Computed values

Compound  Case  Functional  Remark  Ionization energy [eV]
Bi₂Te₂Se  two-dimensional structure, under an in-plane biaxial strain of +2.4%  PBE+D3  -  5.6
MoS₂  two-dimensional structure, uniaxially strained in-plane by +0.8%, normal to a shortest lattice vector  HSE06@PBE  -  6.1
WS₂  two-dimensional structure, under an in-plane biaxial strain of -1%  r2SCAN  -  5.9
NiO2  sheet, +3% biaxial strain in its plane  PW91  -  8.1
ordered Sn₀.₅Ge₀.₅Se₂  two-dimensional structure  MS2  -  6.0
BiTeCl  two-dimensional structure, uniaxial Δa/a_0 = +1.6% at fixed transverse dimensions, with a the shortest lattice vector  PBE+D3  doubtful  6.0
Bi4Te3Se3  sheet, +2.25% biaxial strain in its plane  r²SCAN+D3(BJ)  -  6.0
CdBiO₂Cl  two-dimensional structure  HSE06@PBE  -  7.7